{"formula": "R3m InGaZnO4 with 25% of the Ga atoms replaced by Al (3.1×10²¹ cm⁻³)", "case": "gallium and zinc occupying different crystal layers, neutral dopant superlattice, r2SCAN cell parameters of the undoped host, SOC excluded", "xc": "TASK on r2SCAN geometries", "remark": "not checked against measurements", "dopant-induced VB edge shift (host-core reference) [eV]": -0.013, "spectral weight retained by the valence band edge [%]": 99, "aluminum character of the valence band edge [%]": 0.1, "change in CBM energy due to doping, with the host atom cores as reference [eV]": 0.149, "Bloch spectral weight of the CB edge [%]": 99, "Al contribution to the conduction band minimum [%]": 1.9}
{"formula": "isolated slab with 8 metal-atom layers built from bulk ferroelectric Pca21 Hf0.5Zr0.5O2 in the (011) orientation", "case": "c-axis polarization, alternating hafnium and zirconium planes, HF uptake of 1 per 37 Å² per side", "xc": "r2SCAN+rVV10", "remark": "not checked against measurements; includes the effect of the field from its faces' net charge; it may have no barrier to the lower form; rough, as the bare film leaves this phase; only metastable", "binding energy per adsorbed HF relative to the pristine film (negative for favorable binding) [eV]": -1.810}
{"formula": "quartz-type GeO2", "case": "F_O, charge 0, spin 1/2, about C1 symmetry, nucleus: O with 2 Ge at 1.73 to 1.78 Å, 1.78 Å from the atom with the most spin", "xc": "DD-PBE0 on HSE06 geometries", "remark": "this charge is never the stable one", "isotropic hyperfine parameter a for ¹⁷O [MHz]": -87.1, "anisotropic ¹⁷O hyperfine coupling constant b (A∥ = a + 2b) [MHz]": -13.8, "nuclear quadrupole coupling constant of ¹⁷O [MHz]": -7.56, "net spin within the atom's Voronoi cell [electrons]": 0.083}
{"formula": "fragmentation of a free CdI molecule into atomic cadmium and the I⁻ anion upon electron capture", "xc": "B2GP-PLYP-D3(BJ)//ωB97X-D3(BJ)", "remark": "not checked against measurements", "reaction threshold energy from thermochemistry at 0 K [eV]": -1.93}
{"formula": "cubic BP", "case": "H_i, charge state -1, free-carrier scattering neglected, defect concentration 1 × 10²⁰ cm⁻³, T = 300 K, RTA", "xc": "PBEsol (partly with r2SCAN force constants) + T-matrix and Boltzmann transport", "remark": "the same calculation in r2SCAN missed its lab check on dopants that give free carriers; from a small supercell, whose images affect the defect strongly", "phonon frequency at 50% thermal conductivity accumulation [THz]": 4.0, "phonon mean free path at 50% cumulative thermal conductivity [nm]": 970}
{"formula": "amorphous Si2N2O with 1.7 NH2, 3.4 OH and 3.4 NH per nm²", "case": "reaction O-H* + SiCl4 → O-SiCl3* + HCl, 1.18 nm² cell", "xc": "r2SCAN+rVV10", "remark": "not checked against measurements; its edge-sharing tetrahedra may be unusually reactive; one patch of a glass that a learned potential made; the slab has a lower form", "reaction energy with the products still adsorbed, referenced to the separated reactants [eV]": -0.63, "reaction energy including product desorption, relative to the separated reactants [eV]": -0.60, "E_des of the gaseous product [eV]": 0.02}
{"formula": "zinc-blende AlP", "sg": "F-43m", "case": "B on Al's site, with the pure elements as reservoirs", "xc": "rev-vdW-DF2 with HSE06 band edges", "remark": "not checked against measurements", "defect formation energy at mid-gap [eV]": 1.74, "preferred defect charge q with the electron chemical potential at mid-gap [e]": 0.00}
{"formula": "PtSi", "sg": "No. 62", "case": "single Pt self-diffusion hop by the vacancy mechanism, jump distance 2.9 Å, fractional displacement (0.01, -0.5, -0.38)", "xc": "RPBE", "remark": "not checked against measurements; the crystal distorts easily, so it may depend on the cell", "migration barrier [eV]": 1.49}
{"formula": "a-SiO2 (4.1 OH/nm²)", "case": "reaction [C4H10O2Si]H* + HfCl4 → [C4H10O2Si]HfCl3* + HCl at a full inhibitor layer of butyltrihydroxysilane (bound by Si(nBu)(OH)3 + H* → SiC4H11O2* + H2O; 2.8 per nm²), 1.45 nm² supercell", "xc": "r2SCAN+rVV10", "remark": "one patch of a glass that a learned potential made; the slab has a lower form", "reacting H···Cl separation at the transition state [angstrom]": 1.40, "reacting Hf···O separation at the transition state [angstrom]": 2.04, "reacting O···H separation at the transition state [angstrom]": 1.42, "reacting Hf···Cl separation at the transition state [angstrom]": 2.86}
{"formula": "amorphous In-Ga-Zn-O (In:Ga:Zn = 2:1:1)", "case": "In atom (bonded to 5 O; 3.10 Å from the defect) at an O vacancy holding two H (charge 0; as two H on metals; the missing O was bonded to 3 In and 1 Zn; nearest metals In at 2.0 Å, In at 2.2 Å, In at 2.3 Å, Zn at 3.1 Å and Ga at 3.6 Å)", "xc": "HSE06 on r2SCAN geometries", "remark": "such values missed their lab check, which had only other elements; a learned potential made the glass; the sign means little, as η is near 1", "indium-115 quadrupolar coupling C_Q [MHz]": -177}
{"formula": "bare C54 TiSi2(001) surface", "case": "butanal adsorbed, 1.57 nm² supercell", "xc": "optB88-vdW//r2SCAN+rVV10", "remark": "not checked against measurements; the adsorbed molecule has a nearly broken bond; the slab has a lower form", "energy of molecular adsorption, with negative values meaning bound [eV]": -2.32}
{"formula": "amorphous In-Ga-Zn oxide (In:Ga:Zn = 2:3:1)", "case": "O atom (bonded to 1 In, 1 Ga and 2 Zn at 1.96 to 2.21 Å), defect-free, quenched sample 2", "xc": "LAK on r2SCAN geometries", "remark": "such values missed their lab check; a learned potential made the glass", "¹⁷O quadrupole coupling C_Q (eQV_zz/h) [MHz]": -2.11}
{"formula": "H2O2 oxidation of the Ge–Ge linkage of GeH(GeH3)2-GeH3 (a molecular model of germanium) in water", "case": "extra explicit H2O: 3, etchant: 1 mol/L, mechanism: one-step oxidation", "xc": "ωB97M-V/SMD//B3LYP-D4", "remark": "this method missed its lab check; probably too high, as this functional overestimates saddles with a long O-O bond", "Gibbs energy of the transition state relative to the separated reactants (2 Ge-O bonds form, Ge-Ge breaks, O-O breaks and 4 H transfers, 25 °C) [kJ/mol]": 178.8}
{"formula": "amorphous In-Ga-Zn oxide (In:Ga:Zn = 3:1:1)", "case": "Ga atom (bonded to 4 O; 3.53 Å from the defect) at an O vacancy (charge 0; the missing O was bonded to 3 In; nearest metals In at 1.9 Å, In at 1.9 Å, In at 2.0 Å, Ga at 3.5 Å and In at 3.8 Å)", "xc": "LAK on r2SCAN geometries", "remark": "such values missed their lab check; a learned potential made the glass", "⁷¹Ga NMR quadrupolar coupling parameter C_Q [MHz]": -21.0}
{"formula": "N in place of O at the 180° domain wall on (100) in polar orthorhombic (Pca21) ZrO2", "case": "with the tetragonal pattern kept and the polar layers in register, charge -1, defect at (0.25, 0.75, 0.25) of the non-polar parent's cell, 3-fold O site, one defect per 51 Å² of wall", "xc": "r2SCAN on r2SCAN+rVV10 geometries", "remark": "not checked against measurements; the fixed cell favours places midway through a step; uncorrected for its images' field, which can attract the wall", "defect–wall interaction energy, with attraction counted as positive [eV]": 0.093}
{"formula": "Σ75 (7-51)[11-2] symmetric tilt grain boundary in diamond-cubic C", "xc": "DFT-HSE06", "remark": "from thin grains and few k-points, so it can be tenths of an eV off; the cell has a built-in field", "calculated electronic band gap [eV]": 5.64, "energy of the highest occupied state relative to the bulk valence-band top [eV]": -0.18, "lowest unoccupied level minus the bulk CBM [eV]": 0.10}
{"formula": "Ir(cod)Cp adsorbed on Ir(111)", "case": "cod: 1,5-cyclooctadiene", "xc": "rev-vdW-DF2", "remark": "this method missed its lab check", "formation energy (against Ir(cod)Cp(g)) [eV]": -1.22, "ΔE_f (vs. Ir(s), CH4(g), H2(g)) [eV]": 13.12}
{"formula": "aqueous [NbOF3(OH)2]²⁻", "case": "octahedral, singlet", "xc": "ωB97M-V/SMD//B3LYP-D4 with no outer waters", "smallest Wiberg bond order among the Nb–F bonds": 0.37, "max. WBI(Nb–F)": 0.52, "Wiberg bond index (WBI) of the Nb–oxo bond": 1.68, "Wiberg index for the niobium–hydroxide bond": 0.71}
{"formula": "NO adsorbate layer on the Al-terminated (110) surface of γ-TiAl", "case": "surface cell area 1.37 nm²", "xc": "r2SCAN+rVV10//rev-vdW-DF2", "remark": "not checked against measurements; the slab's lower magnetic state isn't used", "integral adsorption energy per adsorbate at 0.7 nm⁻² (negative if bound) [eV]": -3.88, "integral adsorption energy per adsorbate at 2.9 nm⁻² (negative if bound) [eV]": -3.66}
{"formula": "interstitial H near the interface of SiO2 on Si0.5Ge0.5(001) strained to Si", "case": "2.1 Å into the Si0.5Ge0.5 from interface 1, bonded to 2 Si at charge +1, bonded to 1 Si at charge -1", "xc": "HISS", "remark": "one site in one model; includes a wider rearrangement of the stack; its depth differs with its charge; the same calculation in HSE06 missed its lab check", "effective electron correlation energy, U_eff, of the defect in charge state 0 [eV]": -0.15}
{"formula": "BCl3 adsorbed on bare W(110)", "case": "coverage 0.88 per nm², reacted: split into BCl (on W) and 2 × Cl (on W), 2 B-Cl bonds opened", "xc": "rev-vdW-DF2", "remark": "the same calculation in r2SCAN+rVV10 missed its lab check; other products may be lower", "reactive adsorption energy E_ads vs. gas-phase adsorbate (more negative = stronger binding) [eV]": -4.26}
{"formula": "amorphous In-Ga-Zn-O (In:Ga:Zn = 1:4:1)", "case": "In atom (with a share of the trapped electrons; neighbours O at 2.09, 2.25, 2.34 and 2.45 Å; nearest metal Ga at 2.61 Å; 1.09 Å from the defect) at an O vacancy (charge 0; the missing O was bonded to 1 In and 2 Ga; nearest metals In at 1.1 Å, Ga at 1.5 Å, Ga at 3.2 Å, Ga at 3.3 Å and Ga at 3.4 Å)", "xc": "LAK on r2SCAN geometries", "remark": "such values missed their lab check, which had only other elements; a learned potential made the glass; includes a lasting rearrangement of the glass", "indium-115 quadrupolar coupling C_Q [MHz]": -489, "asymmetry η_Q of the quadrupole coupling tensor": 0.11}
{"formula": "gaseous nPr", "case": "name: propyl radical", "xc": "binary-encounter-Bethe (BEB) theory on Hartree-Fock orbitals with an ωB97M-V threshold", "maximum total electron-impact ionization cross section [Å²]": 8.28}
{"formula": "the gas-phase dissociative ionization e⁻ + Ni(C2Me2)(CO)3 → Ni(C2Me2)(CO)2⁺ + CO + 2 e⁻", "case": "C2Me2: 2-butyne", "xc": "r2SCAN-D4//ωB97X-D3(BJ)", "remark": "not checked against measurements; the double hybrid and the other functionals disagree", "reaction threshold energy from thermochemistry at 0 K [eV]": 8.54}
{"formula": "first transition state in the aqueous cleavage of the Sn-O bond of Sn(OH)3-OSi(OH)3 (a cluster model of a silicate of Sn) by H3PO4", "case": "3 further explicit waters, etchant at 1 mol/L, a path on which the metal first binds the new group; at this point: Sn-O forms", "xc": "B3LYP-D4/C-PCM", "internuclear distance of the scissile Sn–O bond to the leaving group [angstrom]": 1.968, "magnitude of the unstable-mode frequency [cm⁻¹]": 59, "length of the partially formed Sn-O bond [angstrom]": 3.297, "angle θ between the incipient bond and the bond to the leaving group (LG) [°]": 73}
{"formula": "gas-phase ZrCl2(OH)2 fragmentation yielding ZrCl2(OH) and OH", "xc": "ωB97M-V//ωB97X-D3(BJ)", "remark": "not checked against measurements", "ΔE_diss(0 K) [eV]": 5.37}
{"formula": "W-substitutional La in freestanding ML 2H-WS2", "xc": "dielectric-dependent range-separated hybrid r2SCAN", "remark": "a further charge may be stable", "largest stable q (signed) [e]": 1, "most negative stable charge state [e]": -2}
{"formula": "Te(tBu)2 adsorbed on hydroxylated α-Al2O3(0001), with 15.3 bridging OH per nm²", "case": "0.73 intact molecules per nm²", "xc": "r2SCAN+rVV10", "shortest adsorbate-surface Te(ads)···H(surf) contact (non-bonded) [angstrom]": 2.83}
{"formula": "amorphous indium zinc oxide with an atomic In:Zn ratio of 1:1", "case": "O atom (of a hydroxyl; neighbours Zn at 1.97 Å (which has 4 O), Zn at 2.06 Å (4 O), Zn at 2.46 Å (5 O); H at 1.024 Å; 1.02 Å from the defect) at interstitial H (charge +1; as a hydroxyl; nearest metals Zn at 2.2 Å, Zn at 2.3 Å, In at 2.4 Å, Zn at 2.8 Å and In at 2.9 Å), 1 eV smearing, energy calibration from the experimental ZnO peak position", "xc": "r2SCAN with a full core hole", "remark": "not checked against measurements; a learned potential made the glass", "maximum cross-section σ_max of the 1st of 4 O K-edge absorption peaks [Mb]": 0.82, "peak absorption cross section at the oxygen K edge (2nd peak out of 4) [Mb]": 0.86, "oxygen K-edge X-ray absorption cross section at peak 3 of 4 [Mb]": 1.54, "O K-edge XAS peak cross-section (peak 4 of 4) [Mb]": 0.36}
{"formula": "alpha-As2Te3", "sg": "C2/m", "case": "Si on Te's site, on the 4i site with 3 As neighbours at a mean 2.82 Å", "xc": "DFT-HSE06", "minimum Si–As interatomic distance in charge state 0 [angstrom]": 2.42, "distance of the Si atom from the lattice site, charge 0 [angstrom]": 1.00, "minimum Si–As interatomic distance in charge state -2 [angstrom]": 2.42, "distance of the Si atom from the lattice site, charge -2 [angstrom]": 0.20}
{"formula": "dissociative ionization of gaseous HfI3 into HfI2 + I⁺ + 2 e⁻ by electron impact", "xc": "r2SCAN-D4//ωB97X-D3(BJ)", "remark": "not checked against measurements; includes a large, rough spin-orbit shift", "reaction threshold energy from thermochemistry at 0 K [eV]": 14.27}
{"formula": "the gas-phase ion-pair formation e⁻ + SiFCl → SiCl⁺ + F⁻ + e⁻", "xc": "CCSD(T)//ωB97X-D3(BJ)", "remark": "not checked against measurements", "reaction threshold energy from thermochemistry at 0 K [eV]": 10.30}